DFT results

We ran ωB97X-D3(BJ) on gaseous Hf(OiPr)3⁺ (singlet, cation of: triisopropoxohafnium) and found that its Hf(center)–O(ligand) distance is 1.873 Å and its O–Hf–O valence angle is 112 deg.

We ran B3LYP-D4/C-PCM on the third intermediate in the aqueous cleavage of the Hf-O bond of Hf(OH)3-OHf(OH)3 (a cluster model of HfO2) by H2O2 (keeping its O-O bond) (3 further explicit waters, etchant at 1 mol/L, a path on which the metal first binds the new group; at this point: with the bond whole and a new group other than water on the metal) and found that its hafnium–oxygen separation along the bond to the leaving group is 2.185 Å.

We ran B3LYP-D4/C-PCM on the first TS in the Hf-O bond-breaking reaction of HF₂⁻(aq) with the HfO₂ model cluster Hf(OH)₃-OHf(OH)₃ (1 further explicit water, etchant at 1 mol/L, a path on which the metal first binds the new group; at this point: Hf-F forms) and found that its hafnium–oxygen separation along the bond to the leaving group is 1.960 Å, its imaginary-mode frequency νi (magnitude) is 92 cm^-1, its Hf···F distance for the bond being formed is 3.071 Å and its forming bond–leaving group bond angle is 80 deg.

When the reactant complex of the gas-phase reaction Hf(CH3O)3Cp + SiH3NHSiH3 → Hf(N(SiH3)2)(CH3O)2Cp + CH3OH (singlet; second reactant: a molecular model of an imide bridge; surface modeled: silicon nitride) is calculated with ωB97X-D3(BJ), the distance between the Hf and O atoms whose bond is broken in the reaction is 1.98 Å, the Hf-O Mayer bond order (bond broken by the reaction) is 0.96, the distance between the H and N atoms whose bond is broken in the reaction is 1.02 Å, the H-N Mayer bond order (bond broken by the reaction) is 0.90, the r(Hf–N) for the bond made in the reaction is 2.41 Å and the MBO of the Hf–N bond that forms in the reaction is 0.30.

We ran ωB97X-D3(BJ) on gaseous Hf(OEt) (name: ethoxohafnium) and found that its internuclear separation R(Hf–O) is 1.874 Å.

When the first transition state in the aqueous cleavage of the Hf-O bond of Hf(OH)3-OTi(OH)3 (a cluster model of doped or mixed HfO2) by F⁻ (3 further explicit waters, etchant at 1 mol/L, a path on which the metal first binds the new group; at this point: Hf-F forms) is calculated with B3LYP-D4/C-PCM, the hafnium–oxygen separation along the bond to the leaving group is 2.066 Å, the imaginary-mode frequency νi (magnitude) is 59 cm^-1, the Hf···F distance for the bond being formed is 3.219 Å and the forming bond–leaving group bond angle is 74 deg.

When the gas-phase reaction Hf(CH3O)3Cp + HOSiH2OSiH2OH → Hf(OSiH2OSiH2OH)(CH3O)2Cp + CH3OH (second reactant: a molecular model of a pair of neighbouring silanols; surface modeled: silica) is calculated with ωB97X-D3(BJ) (remark: the new group bends back onto the metal, which a surface may not allow), the new Hf–O bond length in the first product is 2.00 Å, the Mayer bond order of the new Hf-O bond in the first product is 0.86, the new H–O bond length in the first product is 0.98 Å, the Mayer bond order of the new H-O bond in the first product is 0.85 and the Hf Hirshfeld charge (first product) is 0.72 e.

When the transition state of the gas-phase reaction Hf(CH3O)3Cp + SiH(OSiH3)3 → Hf(Si(OSiH3)3)(CH3O)2Cp + CH3OH (singlet path; second reactant: a molecular model of a hydride; surface modeled: silica) is calculated with ωB97X-D3(BJ), the length of the Hf-O bond being cleaved is 2.19 Å, the breaking-bond Hf-O MBO is 0.52, the length of the H-Si bond being cleaved is 1.86 Å, the breaking-bond H-Si MBO is 0.41, the incipient Hf–Si bond distance is 2.98 Å and the Mayer bond order (MBO) of the Hf–Si bond being formed is 0.44.

We ran ωB97X-D3(BJ) on the gas-phase reaction HfCpCl3 + Si(OCH3)(OSiH3)3 → Hf(OSi(OSiH3)3)CpCl2 + CH3Cl (second reactant: a molecular model of a methoxy group; surface modeled: silica) and found that its new Hf–O bond length in the first product is 1.94 Å, its Mayer bond order of the new Hf-O bond in the first product is 0.99, its Hf Hirshfeld charge (first product) is 0.64 e, its C–Cl internuclear separation for the new bond in the second-listed product is 1.77 Å, its Mayer bond order of the new C-Cl bond in the second product is 0.97 and its Hirshfeld charge of the carbon atom in the second product is -0.08 e.

We ran ωB97X-D3(BJ) on gaseous Hf(OtBu)3⁺ (singlet, cation of: tris(tert-butoxo)hafnium) and found that its Hf(center)–O(ligand) distance is 1.873 Å, its smallest O–Hf–O valence angle is 111 deg and its maximum bond angle θ(O-Hf-O) is 112 deg.

When Hf(OH)₃-OSi(OH)₃ in water (pre-attack state, target bond denoted by the dash) is calculated with B3LYP-D4/C-PCM, the hafnium–oxygen separation along the bond to the leaving group is 1.987 Å.

When the first intermediate in the aqueous cleavage of the Hf-O bond of Hf(OH)3-OSi(OH)3 (a cluster model of a silicate of Hf) by HF with H3O⁺ (3 further explicit waters, etchant at 1 mol/L, its parts already together, a path on which the metal first binds the new group; at this point: with the bond whole and a new group other than water on the metal) is calculated with B3LYP-D4/C-PCM, the hafnium–oxygen separation along the bond to the leaving group is 2.000 Å, the internuclear separation R(Hf–F) of the new bond is 1.983 Å and the bond angle between the newly attached and departing groups is 96 deg.